Simulation summary

Ru₂NiCu intermetallic (P4/mmm) by DFT-PBEsol => density of states within about 0.4 eV of the Fermi level 1.256 states/eV per atom
purple plague (AuAl2) (Fm-3m), Mn substituting for Al, 1 in 16 by DFT-PBEsol => density of states within about 0.4 eV of the Fermi level 0.340 states/eV per atom, spin polarisation near the Fermi level -2.78 %, net spin moment of the cell 3.682 μB, largest spin moment on one atom 3.720 μB